Calculated properties

According to rev-vdW-DF2, Pt(CH3)Cp adsorbed on Pt(111) (remark: an adsorbate's ring lies on the surface, and has nearly left its metal) has a shortest bond from adsorbate Pt to surface Pt of 2.52 Å, a shortest bond from adsorbate C to surface Pt of 2.10 Å, a Pt-C bond length within the adsorbate of 2.04 Å and a longest C-C bond length within the adsorbate of 1.51 Å.